Computed values

Calculations on the CdHg2Se2Te(110) surface in #36 (13.2 Å film) with sX-LDA yield a conduction band minimum below the vacuum level of 4.78 eV.
With HSE06, we obtain for the Be2Zn3SSe4(100) surface in #119 (5.7 Å film) a conduction band minimum below the vacuum level of 3.64 eV.
Calculations on the CuBiS2(100) surface in #43 (7.6 Å film) with r2SCAN yield a conduction band minimum below the vacuum level of 3.36 eV.
Calculations on the GeS2(010) surface in #43 (9.4 Å film) with TPSS yield a conduction band minimum below the vacuum level of 4.55 eV.
With HSE06, we obtain for a sheet of Pt2Se3Te in C2/m (2 layers) (remark: doubtful: this k-mesh is coarse for a metal) a conduction band minimum below the vacuum level of 4.44 eV.
Calculations on the (001) surface of BaMoO4 in P21/m (14.9 Å film) with HSE06 yield a conduction band minimum below the vacuum level of 1.00 eV.
Calculations on an atomically thin sheet of AsS2 in #5 (1 layer) with optB86b-vdW yield a conduction band minimum below the vacuum level of 3.57 eV.
Calculations on the (100) surface of Ag2TlAsS4 in I222 (10.0 Å film) with HISS (remark: doubtful: the cells may differ in a second way, such as a distortion that only some of them made, so their differences needn't come from the stated change) yield a conduction band minimum below the vacuum level of 3.77 eV.
With optB88-vdW, we obtain for a (11-20) surface slab of SrHgO2 (about 12 Å thick) a conduction band minimum below the vacuum level of 2.14 eV.
With PBEsol, we obtain for the Na2CN2(010) surface in #12 (9.9 Å film) a conduction band minimum below the vacuum level of 1.47 eV.
Calculations on the (100) surface of Sc3AuO6 in P-1 (12.7 Å film) with PBEsol yield a conduction band minimum below the vacuum level of 3.68 eV.
Calculations on the CdZn2S3(010) surface in #9 (5.9 Å film) with PBEsol+D3(BJ) yield a conduction band minimum below the vacuum level of 3.80 eV.
Calculations on the (001) surface of Al2GeO5 in Cmcm (4.7 Å film) with vdW-DF3-opt2 yield a conduction band minimum below the vacuum level of 3.53 eV.
With revTPSS, we obtain for the (100) surface of Bi2S2Se in Immm (12.2 Å film) a conduction band minimum below the vacuum level of 3.76 eV.
With r2SCAN, we obtain for an atomically thin sheet of ordered Zr0.5Ti0.5SSe (remark: doubtful) a conduction band minimum below the vacuum level of 5.46 eV.
Calculations on a sheet of CrI3 in R-3 (2 layers) with MVS yield a conduction band minimum below the vacuum level of 5.26 eV.